DFT results

At the HSE06 ΔSCF on r²SCAN+rVV10 geometries level, an O atom (in C5MoO5; bonded to C; one of 5 alike) of reacted Mo(CO)6 (split into C5MoO5 (on Ge and Si) and CO (on Si)) on clean p(2×2)-reconstructed Si0.5Ge0.5(100) surface with asymmetric dimers (coverage 0.82 × 10¹⁴ cm⁻²) (remark: its lab check passed, but had no case like this; one random arrangement of the alloy; other products may be lower; less sure, as electrons probably drifted into a level that the hole pulls down) shows a core-level O 1s binding energy (from the vacuum level of the adsorbate-free surface, calibrated to one measured line) of 537.92 eV.
At the DD-PBE0 on HSE06 geometries level, the W_Hf–O_i center in hafnium zirconate [Pc, No. 7] (polar orthorhombic phase, Hf and Zr in alternate (001) planes, charge +1, spin 1/2, about C1 symmetry, nucleus: Zr with 8 O at 2.13 to 2.46 Å, 4.4 Å from the atom with the most spin) (remark: hardly checked against measurements for such a metal; this charge is never the stable one; the isotropic part lacks core polarization) shows an axial ⁹¹Zr hyperfine coupling b (A∥ = a + 2b) of -2.61 MHz.
According to r²SCAN+rVV10//rev-vdW-DF2, the reaction TiCl4(g) + 8 SiH3Cl(g) → TiSi2(s) + 6 SiH2Cl2(g) + 6 H2(g) (remark: this method missed its lab check, putting depositions too far uphill) has an electronic reaction energy of -0.65 eV, a reaction free energy with each gas at 1 bar (200 °C) of -2.09 eV, a reaction free energy with each gas at 1 bar (300 °C) of -2.36 eV and a reaction free energy with each gas at 1 bar (400 °C) of -2.63 eV.
At the r²SCAN molecular dynamics level, the recoil ejection of F from the surface of Mo(110), with half a layer of O in threefold hollows (2×1), then modified (added F: 7.2 per nm²) (F atom 0.02 Å below the topmost atom, with 3 F-Mo bonds to the surface, recoil along the outward surface normal, 1.12 nm² cell, 0 K) (remark: this method missed its lab check on differences between elements' cohesive energies) shows a threshold recoil energy of 5.11 eV and a ratio of the threshold recoil energy to the frozen-atom removal energy of 1.05.